{"compound": "Si3C2Sn", "space_group": "Cm", "method": "RPBE", "remark": "doubtful", "mean density of states in a window of roughly ±0.4 eV centred on EF [states/eV per atom]": 0.110}
{"compound": "ZrTaC2", "space_group": "R-3m", "system": "neutral H in an interstitial position (H_{i}), 28-atom simulation cell", "method": "LDA", "mean density of states in a window of roughly ±0.4 eV centred on EF [states/eV per atom]": 0.269}
{"compound": "CaPd5", "space_group": "P6/mmm", "method": "GGA-PBEsol", "mean density of states in a window of roughly ±0.4 eV centred on EF [states/eV per atom]": 0.814}
{"compound": "NiCu2Au", "space_group": "P2/m", "method": "LDA", "remark": "doubtful: the average over energy may be far from the value at the Fermi level itself, and can even change the other way", "mean density of states in a window of roughly ±0.4 eV centred on EF [states/eV per atom]": 0.593}